Formula	Symmetry	System	Theory	Remark	Result
monoclinic SrMgZnN2	P2/m, no. 10	1 + 1 superlattice	GGA-PBE	-	formation energy per atom -0.5 eV per atom
orthorhombic ordered Al0.5Ga0.5P0.25As0.5Sb0.25	Amm2, no. 38	1 + 1 superlattice	PET-OMAD-S+D3(BJ) (machine-learned potential)	-	cell volume per atom 23 Å³ per atom
Fe6NiPt	P4/mmm	1 + 1 superlattice	GGA-PBEsol	-	mass per unit volume 10.35 g/cm³; average nearest-neighbor distance 2.468 Å; cell parameter a 3.913 Å; c lattice constant 6.167 Å; average distance d_avg from Ni to the 8 nearest atoms 2.443 Å; average distance d_avg from Pt to the 8 nearest atoms 2.540 Å
Cu2ScGaO4	P-6m2	2 + 2 superlattice	GGA-PBEsol	-	formation energy per atom -1.9 eV per atom
tetragonal ZnGeAsP	P-4, no. 81	2 + 2 superlattice	r2SCAN meta-GGA	doubtful	average electron effective mass 0.09 m₀
Ti2CoRuPt2Cu2	Pmmm	2 + 2 superlattice	SevenNet-l3i5 (machine-learned potential)	-	formation energy per atom -0.5 eV per atom
Sb2SeTe2	-	2D slab, two layers, turned 180°, Te over Sb	PBE+D3	doubtful	IP 5.3 eV
WTe2	-	2D slab, two layers, turned 180°, Te over a hollow	HSE06 hybrid DFT	-	IP 5.0 eV
Co3Ni3N2	P321	1 + 1 superlattice	GGA-PBE	doubtful: it includes the strain energy of another functional's geometry	formation energy per atom 0.1 eV per atom
hexagonal ScInGa2O6	P-6m2, no. 187	2 + 2 superlattice	DFT-LDA	-	formation energy per atom -2.6 eV per atom
FePt2Ni	P4/mmm	-	RPBE	doubtful: it includes the strain energy of another functional's geometry	formation energy per atom -0.2 eV per atom
SnS2	-	sheet	PBE+D3(BJ)	-	cell parameter a 3.664 Å; average nearest-neighbor distance 2.584 Å; thickness t measured between outermost atomic centres 2.968 Å
MoTe2	-	sheet	HSE06@PBE	doubtful: the step to a band edge, which was taken from another method's bands, may not hold here	electron affinity 3.3 eV
monoclinic ordered Cs0.5Rb0.5CaYTe3	C2/m, no. 12	2 + 2 superlattice	GGA-PBE	-	mass per unit volume 4.162 g/cm³; average nearest-neighbor distance 3.143 Å; cell parameter a 17.06 Å; b 4.751 Å; c lattice constant 24.45 Å; lattice angle β of the conventional cell 90.04 deg
orthorhombic HfVO4	Cmmm, no. 65	1 + 1 superlattice	SevenNet-0 (machine-learned potential)	-	cell volume per atom 12 Å³ per atom
NbS2	-	2D slab, two layers, turned 180°, S over S	DFT-LDA	-	density of states within about 0.2 eV of the Fermi energy 0.836 states/eV per atom